formula  case  theory  remark  result
near-interfacial H_i defect in an a-HfO₂/a-In₃GaZn₂O₈ stack  on the a-In₃GaZn₂O₈ side, 0.8 Å from interface 2, bonds: 1 O at charge +1, 1 In at charge -1  HSE06  one site in one model; one charge is only metastable; this method missed its lab check  E(+1/-1) − EV, with EV of amorphous In₃GaZn₂O₈ 3.57 eV; depth of the (+1/-1) defect level below the conduction band edge of amorphous In₃GaZn₂O₈ -1.31 eV; E(+1/-1) − EV, with EV of amorphous HfO₂ 3.56 eV; depth of the (+1/-1) defect level below the conduction band edge of amorphous HfO₂ 1.99 eV
O vacancy with added N near the amorphous Al₂O₃/amorphous In₃GaZn₂O₈ interface  depth in a-In₃GaZn₂O₈ = 2.6 Å, relative to interface 1  TASK  one site in one model; one charge is only metastable; the glass itself may hold the carrier; the same calculation in HSE06 missed its lab check  E(+1/0) − EV, with EV of amorphous In₃GaZn₂O₈ -0.22 eV